The etch step (*CH2)(*O)2SiF + CH3F(g) → (*O)2SiF2 + *CH2(CH3) (CH3F breaking the Si-C back bond; CH2 in place of one of the site's O neighbours) on SiO2(101) (α-cristobalite) with a surface hydroxyl density of 4.9 nm⁻² in the form of single silanols (1.63 nm² cell) was studied in transition-state theory on rev-vdW-DF2//r²SCAN+rVV10 (remark: r2SCAN+rVV10 missed its lab check on barriers), where its log10 of the gas-surface reaction rate per open site in s⁻¹ at 1 Torr and 25 °C, gas phase as the initial state equals -44.2, its log10 of the gas-surface reaction rate per open site in s⁻¹ at 1 Torr and 250 °C, gas phase as the initial state equals -24.3, its log10 of the gas-surface reaction rate per open site in s⁻¹ at 1 Torr and 600 °C, gas phase as the initial state equals -13.5, its log10 k (k in s⁻¹) at 25 °C, starting from the adsorbed state equals -38.8, its log10 k (k in s⁻¹) at 250 °C, starting from the adsorbed state equals -17.2 and its log10 k (k in s⁻¹) at 600 °C, starting from the adsorbed state equals -5.6.
Within transition-state theory on rev-vdW-DF2//r²SCAN+rVV10, the reaction SiH3CH3(g) → SiH3* + CH3* (dissociative adsorption) at the two atoms of one dimer (bare Ge and bare Ge) on otherwise H-passivated Si(001)-2×1 surface (2.36 nm² cell) (remark: r2SCAN+rVV10 missed its lab check on barriers) is found to have a common logarithm of the barrier-crossing frequency per free site, in s⁻¹, from the gas at 1 Torr and 400 °C of -6.3, a common logarithm of the barrier-crossing frequency per free site, in s⁻¹, from the gas at 1 Torr and 600 °C of -4.4, a common logarithm of the barrier-crossing frequency per free site, in s⁻¹, from the gas at 1 Torr and 800 °C of -3.1, a common logarithm of the barrier-crossing frequency per free site, in s⁻¹, from the gas at 1 Torr and 1000 °C of -2.2, a log10 k (s⁻¹) for barrier crossing from the adsorbed state, 400 °C of 1.4 and a log10 k (s⁻¹) for barrier crossing from the adsorbed state, 600 °C of 3.9.
The reaction H2(g) + Cl* → H* + HCl(g) (exchange with a surface group; the two bonds swap partners) at a surface Si atom on Cl-covered Si(001)-2×1, strained by +3.0% in its plane (2.51 nm² cell) was studied in transition-state theory on HSE06-D3(BJ)//r²SCAN+rVV10 (remark: not checked against measurements), where its common logarithm of the barrier-crossing frequency per free site, in s⁻¹, from the gas at 1 Torr and 400 °C equals -9.7, its common logarithm of the barrier-crossing frequency per free site, in s⁻¹, from the gas at 1 Torr and 600 °C equals -6.5, its common logarithm of the barrier-crossing frequency per free site, in s⁻¹, from the gas at 1 Torr and 800 °C equals -4.5 and its common logarithm of the barrier-crossing frequency per free site, in s⁻¹, from the gas at 1 Torr and 1000 °C equals -3.1.
The reaction H2S(g) → SH* + H* (dissociative adsorption) at two bonded surface atoms (bare Ge and bare Ge) on H-covered Ge(110) surface, apart from the reacting sites (1.36 nm² cell) was studied in transition-state theory on HSE06-D3(BJ)//r²SCAN+rVV10 with a CCSD(T) cluster correction (remark: r2SCAN+rVV10 missed its lab check on barriers), where its common logarithm of the barrier-crossing frequency per free site, in s⁻¹, from the gas at 1 Torr and 300 °C equals 2.8, its common logarithm of the barrier-crossing frequency per free site, in s⁻¹, from the gas at 1 Torr and 400 °C equals 2.7, its common logarithm of the barrier-crossing frequency per free site, in s⁻¹, from the gas at 1 Torr and 500 °C equals 2.6, its log10 k (s⁻¹) for barrier crossing from the adsorbed state, 300 °C equals 7.9, its log10 k (s⁻¹) for barrier crossing from the adsorbed state, 400 °C equals 8.6 and its log10 k (s⁻¹) for barrier crossing from the adsorbed state, 500 °C equals 9.1.
Within transition-state theory on RPBE//r²SCAN+rVV10, the reaction H2(g) + Cl* → H* + HCl(g) (exchange with a surface group; the two bonds swap partners) at a surface C atom at a step's edge on otherwise hydrogen-covered (0001) face of 4H-SiC with bilayer steps (a neighbouring C bears H, 2.62 nm² cell) (remark: not checked against measurements; other bonds change too) is found to have a common logarithm of the barrier-crossing frequency per free site, in s⁻¹, from the gas at 1 Torr and 1100 °C of -3.9, a common logarithm of the barrier-crossing frequency per free site, in s⁻¹, from the gas at 1 Torr and 1350 °C of -2.4 and a common logarithm of the barrier-crossing frequency per free site, in s⁻¹, from the gas at 1 Torr and 1600 °C of -1.4.
Within transition-state theory on rev-vdW-DF2//r²SCAN+rVV10, the etch step (*N)2(*NH)SnF + HF(g) → (*N)2SnF2···*NH2 (HF adding across the Sn-N back bond (to *NH); Sn in place of the reacting Si atom) on (0001) surface of β-Si3N4 terminated by NH2 (6.0 nm⁻²) and NH (6.0 nm⁻²) (1.50 nm² cell) (remark: r2SCAN+rVV10 missed its lab check on barriers; the saddle may be that of another motion) is found to have a log10 of the elementary-step rate per free surface site in s⁻¹ from the gas at p = 1 Torr and T = 250 °C of 2.1, a log10 of the elementary-step rate per free surface site in s⁻¹ from the gas at p = 1 Torr and T = 600 °C of 2.1, a log₁₀ of the surface reaction rate constant k (s⁻¹) from the adsorbed state at 25 °C of -0.2, a log₁₀ of the surface reaction rate constant k (s⁻¹) from the adsorbed state at 250 °C of 5.1 and a log₁₀ of the surface reaction rate constant k (s⁻¹) from the adsorbed state at 600 °C of 7.9.